First-principles data

Within transition-state theory on r²SCAN+rVV10, MoCl5 adsorbed on a full inhibitor layer of 3-hexyne (bound by hexyne → C6H9* + ½ H2; 3.0 per nm²), less one molecule per cell, on bare Pt(111) (1.67 nm² cell) (remark: not checked against measurements; with estimated vibrations) is found to have a Arrhenius activation energy of molecular desorption (400 °C) of 1.99 eV, a log10 of the prefactor of molecular desorption in s⁻¹ (400 °C) of 18.2, a log10 of the rate constant of molecular desorption in s⁻¹ (250 °C) of -1.1, a log10 of the rate constant of molecular desorption in s⁻¹ (400 °C) of 3.2 and a log10 of the rate constant of molecular desorption in s⁻¹ (550 °C) of 5.9.
Within r²SCAN on r²SCAN+rVV10 geometries, a surface Ru atom (bonded to 6 Al and 4 Ru, and to C and Al of the adsorbate; 0.2 Å above the adsorbate-free surface's top heavy atom) beside intact adsorbed AlEt3 on clean RuAl(110) (θ = 1.00 nm⁻²) is found to have a Bader charge of Ru (ground state) of -1.92 e and a Bader charge of Ru (with the core hole, counting its charge) of -1.68 e.
a water molecule taken up intact or as two OH groups by an amorphous oxide of indium, gallium and zinc in the atomic ratio 2:3:1 (at a site beside a void where it rests at charge 0 as two hydroxyls, with O bonded to Ga at 1.93 Å, In at 2.21 Å, and O bonded to Zn at 2.04 Å, In at 2.19 Å) was studied in HISS (remark: a learned potential made the glass; not checked against measurements, and a related check on crystals missed; one site in one model), where its energy as two hydroxyls less that as the whole molecule equals -1.07 eV.
the gas-phase dissociation CH2SiH3⁺ (rearranged) → SiH2CH2 + H⁺ (parent molecule: silylmethyl radical) was studied in ωB97M-V//ωB97X-D3(BJ) (remark: not checked against measurements), where its dissociation energy at 0 K equals 8.97 eV.
Within HSE06, P on Si's site next to P on Si's site in beta-Si3N4 (space group P63/m) (charge -1, spin 1/2, about C1 symmetry, nucleus: N with 2 Si at 1.64 Å, 2.45 Å from the atom with the most spin) (remark: this charge is never the stable one) is found to have an isotropic ¹⁴N hyperfine coupling a of 35.6 MHz, an axial ¹⁴N hyperfine coupling b (A∥ = a + 2b) of 4.49 MHz, a quadrupole coupling eQVzz/h of ¹⁴N of -1.36 MHz, a field-gradient asymmetry η of 0.51, a net spin on the atom (in its Voronoi cell) of 0.102 electrons and a net s spin on the atom (in its PAW sphere) of 0.012 electrons.
Within rev-vdW-DF2, MoCl5 on Cl-precovered Mo(110) (8.0 Cl/nm²) (slab cell with a surface area of 1.12 nm²) (remark: the layer rearranges into a higher form than its reference, and a lower one may exist; an adsorbed state may be short-lived) is found to have a net Bader charge on the adsorbate of -0.67 e, a work function change on adsorption of 0.88 eV and a highest harmonic wavenumber of the adsorbate of 408 cm-1.
One Ne atom in low-k organosilicate glass (SiCOH) with a 1:1 CH3:Si ratio (Si22C22O33H66 supercell) was studied in r²SCAN+rVV10 (remark: not checked against measurements; the glass is a bond-switching model), where its solution energy at the lowest site (from the free gas, negative if bound, median over 5 cells) equals -0.12 eV and its solution energy at the lowest site with zero-point energy (from the free gas, negative if bound, median over 5 cells) equals -0.11 eV.
Within r²SCAN+rVV10, one CO2 molecule in Si30C10O55H30 supercell representing OSG (SiCOH) with 1 terminal methyl per 3 Si (static, min.-energy site, 1 cell, d(center–nearest atom) = 2.47 Å in pristine glass, min. contact d(C···H) = 2.62 Å) (remark: the glass is a bond-switching model) is found to have a Bader charge of the molecule of -0.02 e, a longest bond length in the molecule of 1.170 Å, a largest displacement of an atom of the glass of 0.17 Å and a strain energy of the glass of 0.02 eV.